We ran DFT (PBEsol) on AlBN₂ (Pmc2₁) (+2% axial strain in the [100] direction) and found that its a-axis length is 2.873 Å, its lattice parameter b is 4.999 Å, its c-axis lattice parameter is 4.541 Å, its ρ_calc is 3.351 g/cc, its ⟨d_NN⟩ is 1.663 Å and its shortest Al–neighbor distance in the first coordination shell is 1.850 Å.
When BiLi₂AsF₁₂ (P-1) is calculated with DFT (PBE), the a-axis length is 5.279 Å, the lattice parameter b is 5.495 Å, the c-axis lattice parameter is 9.159 Å, the ρ_calc is 3.934 g/cc, the ⟨d_NN⟩ is 1.915 Å and the shortest Li–neighbor distance in the first coordination shell is 2.008 Å.